| formula | symmetry | method | result |
|---|---|---|---|
| Bi₃Sr | Pm-3m | DFT (r2SCAN) | mass density 9.20 g/cm^3; energy above the convex hull of competing phases 55 meV per atom; cohesive energy per atom 2.64 eV per atom; density of states at the Fermi energy 0.44 per eV per atom |
| wolframite-type ScNbO4 | P2/c | DFT (r2SCAN) | mass density 4.80 g/cm^3; energy above the convex hull of competing phases -54 meV per atom; cohesive energy per atom 6.98 eV per atom |